Simulation summary

4H-SnS2 [P63mc], +4.5% biaxial strain in the (0001) plane, other dimensions held by r2SCAN+D3(BJ) → theoretical smallest direct gap 1.441 eV [expt.: unstrained SnS2 (CdI2 type, P-3m1): smallest direct gap = 2.88 eV (single crystal, forbidden direct transitions, optical absorption)]
rhombohedral CaAl2Bi2 [R-3m] by r2SCAN meta-GGA (remark: without LO-TO splitting) → top optical phonon 401 cm⁻¹
Sr4Ag [Pm-3m] by r2SCAN meta-GGA → volume 50 Å³ per atom
tetragonal CaTi2Ir3 [P4/mmm] by MS1 → theoretical band gap 0.0 eV
orthorhombic Sc6AlN7 [Immm], -0.8% biaxial strain in the (001) plane by r2SCAN+rVV10 → volume 11 Å³ per atom
hexagonal Nb4CuGaC2 [P-6m2] by HSE12 → theoretical band gap 0.0 eV
orthorhombic FeB2 [Pnma], at 20 GPa by DFT-LDA → theoretical band gap 0.4 eV
Ta2CoAl3 [R-3m], at 5 GPa by r2SCAN meta-GGA → density of states within about 0.2 eV of the Fermi level 0.731 states/eV per atom, Drude plasma energy (mean over directions) 3.475 eV, Drude plasma energy (in the basal plane) 3.371 eV, resistivity times mean free path, ρλ (mean over directions) 13.83 10⁻¹⁶ Ω m², resistivity times mean free path, ρλ (in the basal plane) 14.72 10⁻¹⁶ Ω m², resistivity times mean free path, ρλ (along c) 12.33 10⁻¹⁶ Ω m²
CdZnI3Br [P1] by r2SCAN+D3(BJ) → energy of formation -1.0 eV per atom
monoclinic ordered Si0.5Sn0.5 [Cm] by HSE06 hybrid DFT → volume 21 Å³ per atom
rhombohedral ordered In0.4Ga0.6Sb [R3m] by r2SCAN meta-GGA → density of states within about 0.2 eV of the Fermi level 0.024 states/eV per atom
CdNbPt2 [P4/mmm] by r2SCAN meta-GGA (remark: without LO-TO splitting) → top optical phonon 226 cm⁻¹